Calculated properties

Calculations on a neutral gallium vacancy defect (Vac_{Ga}) in Ga₂AlSb₃ (Cm, no. 8) (36 atoms per supercell, pure elements as reference) with r²SCAN (remark: doubtful) yield a formation energy of 2.5 eV.

With vdW-DF2, we obtain for a neutral lanthanum vacancy defect (Vac_{La}) in BaLa₂RuO₆ (R3̄, no. 148) (40 atoms per supercell, pure elements as reference) (remark: doubtful: it includes the strain energy of another functional's geometry) a formation energy of 5.3 eV.

With r²SCAN, we obtain for a neutral Pt vacancy (site 4 of 5) in RuPt12Pd3 (P4/mmm) (32-atom cell, from the pure elements) a formation energy of 1.0 eV.

With MACE-MPA-0 (machine-learned potential), we obtain for a neutral gallium vacancy defect (Vac_{Ga}) (site 1 of 3) in In₄Ga₃Sb₇ (Cm, no. 8) (42 atoms per supercell, pure elements as reference) a formation energy of 1.6 eV.